formula & symmetry & case & functional & remark & result \\
\hline
Ag$_5$AlCaGa & No. 63 & - & PET-OMat-S (machine-learned potential) & - & bulk modulus 64 GPa \\
Al$_2$IrRh$_3$W$_2$ & No. 65 & - & OFR2 & doubtful: it includes the strain energy of another functional's geometry & enthalpy of formation -0.6 eV per atom \\
Pt6Te5S & R32 & on the lattice of Pd6Te5S & MS1 & - & DOS near E$_F$ (about ±0.4 eV) 0.523 states/eV per atom \\
C$_4$H$_8$CuN$_2$O$_4$ & No. 14 & external pressure of 2 GPa & MN15 & - & net spin moment 0.1 μ_B/atom \\
AlIn$_2$O$_6$Sc & No. 12 & - & WC & - & electron effective mass m* 0.30 mₑ \\
Ga$_7$Ti & No. 225 & biaxially strained by -1% in the (001) plane & MACE-MPA-0 (machine-learned potential) & - & energy relative to the unstrained structure 1.109 meV atom⁻¹; average in-plane normal stress (+ tensile, − compressive) -1.060 GPa \\
Kr & Fm-3m & at 6 GPa & r2SCAN+D3(BJ) & - & mean atomic volume 30 Å3/atom \\
AlNb$_2$Ti & No. 131 & lattice fixed to that of TiNb$_2$Sn & PBEsol+DMFT & - & largest local d moment surviving at long times in the paramagnet 0.317 μ_B; largest instantaneous d-shell magnetic moment 1.765 μ_B; ratio of the quasiparticle effective mass to the band mass 1.204 \\